Q: What does PBEsol give for Zn3PbSe4 in Pm-3m, No. 221 (remark: doubtful: the cell and its end members may not have kept one structure)?
A: The excess enthalpy over a mechanical mixture of Fm-3m PbSe and Fm-3m ZnSe is 117.6 meV atom⁻¹.